Computed values

Nb₃Ru₄Zn (space group I4/mmm, no. 139) by r²SCAN => stiffness matrix element C11 385 GPa, stiffness matrix element C12 168 GPa, stiffness matrix element C13 179 GPa, stiffness matrix element C33 380 GPa, stiffness matrix element C44 104 GPa, stiffness matrix element C66 73.2 GPa
K2Zr2O5 (space group Pnna) by r²SCAN => stiffness matrix element C44 56.8 GPa, stiffness matrix element C55 35.3 GPa, stiffness matrix element C66 37.5 GPa
Ti₃RhAl₂C (space group Fd3̄m, no. 227) by r²SCAN => stiffness matrix element C11 321 GPa, stiffness matrix element C12 107 GPa, stiffness matrix element C44 114 GPa
ZrSiAs (space group Pnma, no. 62) by r²SCAN (remark: elastically unstable) => stiffness matrix element C11 221 GPa, stiffness matrix element C12 61.8 GPa, stiffness matrix element C13 67.2 GPa, stiffness matrix element C22 233 GPa, stiffness matrix element C23 71.4 GPa, stiffness matrix element C33 257 GPa
Hf3AlN (space group Cmcm) by r²SCAN => stiffness matrix element C44 96.2 GPa, stiffness matrix element C55 128 GPa, stiffness matrix element C66 148 GPa
Mn₂Ga₃ (space group P4/m, no. 83) by r²SCAN => stiffness matrix element C16 10.1 GPa
MgAl₄S₇ (space group Pmn2₁, no. 31) by r²SCAN => stiffness matrix element C11 71.8 GPa, stiffness matrix element C12 12.5 GPa, stiffness matrix element C13 12.1 GPa, stiffness matrix element C22 63.9 GPa, stiffness matrix element C23 0.7 GPa, stiffness matrix element C33 60.5 GPa
Y₃Ti₂Al₉ (space group Immm, no. 71) by r²SCAN => stiffness matrix element C11 170 GPa, stiffness matrix element C12 64.4 GPa, stiffness matrix element C13 47.3 GPa, stiffness matrix element C22 136 GPa, stiffness matrix element C23 52.6 GPa, stiffness matrix element C33 151 GPa
Bi₁₂FeO₂₀ (space group I222, no. 23) by r2SCAN+U => stiffness matrix element C11 115 GPa, stiffness matrix element C12 26.2 GPa, stiffness matrix element C13 30.3 GPa, stiffness matrix element C22 130 GPa, stiffness matrix element C23 28.6 GPa, stiffness matrix element C33 127 GPa
Sm2ReO5 (space group P4/n) by r²SCAN => stiffness matrix element C16 6.0 GPa
MoO₃ (space group P6₃/m, no. 176) by r²SCAN => stiffness matrix element C11 50.7 GPa, stiffness matrix element C12 12.6 GPa, stiffness matrix element C13 30.2 GPa, stiffness matrix element C33 206 GPa, stiffness matrix element C44 27.6 GPa
FeGa₂SeS₃ (space group P1, no. 1) by r²SCAN => stiffness matrix element C11 64.4 GPa, stiffness matrix element C12 33.3 GPa, stiffness matrix element C13 38.4 GPa, stiffness matrix element C22 69.6 GPa, stiffness matrix element C23 36.5 GPa, stiffness matrix element C33 68.3 GPa